## LuPdIn (P-62m)
LDA results
DOS near E_F (about ±0.4 eV): 0.575 states/eV per atom

## W2SeTe3 (Pm), Nb substitutional on W (site 2 of 4), 25% Nb doping
r2SCAN+D3(BJ) results
DOS near E_F (about ±0.4 eV): 0.307 states/eV per atom

## LiPd2Sn (Fm-3m)
PBE results
DOS near E_F (about ±0.4 eV): 0.412 states/eV per atom

## indium metal (R-3m), neutral B interstitial, 27-atom simulation cell
LDA results
DOS near E_F (about ±0.4 eV): 0.398 states/eV per atom

## Pt2PdNiSi4 (Pm)
r²SCAN results
DOS near E_F (about ±0.4 eV): 0.259 states/eV per atom

## Ti2AlC MAX phase (P63/mmc), Zn substitutional on Al, 25% Zn doping
LDA results
DOS near E_F (about ±0.4 eV): 0.486 states/eV per atom

## Cd3SSe2 (P-3m1), Al substitutional on Cd (next to 6 Se), 1 out of 12
PBE+D3(BJ) results
DOS near E_F (about ±0.4 eV): 0.076 states/eV per atom

## PtNiGe (Pmmn)
PBE results
DOS near E_F (about ±0.4 eV): 0.504 states/eV per atom

## Ti8C5 (R-3m)
PBEsol results
DOS near E_F (about ±0.4 eV): 0.491 states/eV per atom

## TaNb2CN2 (P-6m2), Mo substituting for Nb, 1 in 8
PBEsol results
DOS near E_F (about ±0.4 eV): 0.338 states/eV per atom

## TiIrO4 (Cmmm), neutral Ir monovacancy, 24-atom simulation cell
revPBE results
DOS near E_F (about ±0.4 eV): 0.523 states/eV per atom

## Nb2W2SSe7 (P3m1)
r²SCAN results
DOS near E_F (about ±0.4 eV): 0.366 states/eV per atom

## Al2AsN (P-4m2)
r²SCAN results
DOS near E_F (about ±0.4 eV): 0.169 states/eV per atom

## Mg2AlIn (P2/m), neutral Al interstitial, 32-atom simulation cell
PBE results
DOS near E_F (about ±0.4 eV): 0.393 states/eV per atom

## W2MoN3 (Amm2), neutral Mo-on-W antisite (site 2 of 2), 30-atom cell
LAK results
DOS near E_F (about ±0.4 eV): 0.532 states/eV per atom

## niobium gallium carbide MAX phase, neutral Ga on the Nb site, 32-atom simulation cell
r²SCAN results
DOS near E_F (about ±0.4 eV): 0.381 states/eV per atom